Simulation summary

compound; space group; system; functional; result
C₁₂H₈N₂Te₄; P-1, No. 2; +1% (001) biaxial strain; rVV10; calculated bandgap energy 0.00 eV
LiSmS2; R-3m; -; DFT (r2SCAN); "density of electronic states g(E) within roughly 0.4 eV on either side of the Fermi level 0.567 states/eV per atom; spin polarisation in the vicinity of the Fermi level 98.08 %; largest single-site spin moment (m_max) 4.963 Bohr magnetons"
scandium dodecaboride; Fm-3m, No. 225; at 4.5 GPa; DFT (PBEsol); density of electronic states g(E) within roughly 0.4 eV on either side of the Fermi level 0.079 states/eV per atom
LiNbIrAl; P4/nmm, No. 129; -; DFT (r2SCAN); "volumetric mass density 8.727 g/cc; mean nearest-neighbour distance 2.601 angstrom"
LaHfBiO₆; P312, No. 149; -; DFT (r2SCAN); mean atomic volume 15.1 Å3/atom
Nb₈Au; I4/mmm, No. 139; -2% (001) biaxial strain; GFN1-xTB (tight binding); mean atomic volume 17.8 Å3/atom
indium monoselenide; I4/mmm, No. 139; -; DFT (r2SCAN); density of electronic states g(E) within roughly 0.2 eV on either side of the Fermi level 0.058 states/eV per atom
Li₂WF₆; P-31m, No. 162; P-31m-type order, 67% pairs of dissimilar atoms; PET-MAD-S 1.6 (machine-learned potential); mean atomic volume 10.5 Å3/atom